Formula  Case  Functional  Remark  Adsorption energy (negative if bound) [eV]
Ni(tmeda)Cl2 adsorbed on Ni/Si-terminated NiSi(111) precovered with 2.6 Si per nm²  1.54 nm² cell, tmeda: tetramethylethylenediamine  r²SCAN+rVV10//rev-vdW-DF2  the same calculation in rev-vdW-DF2 missed its lab check on clean surfaces; an adsorbed state may be short-lived; may be bound too weakly, as this method favours another spin  -1.54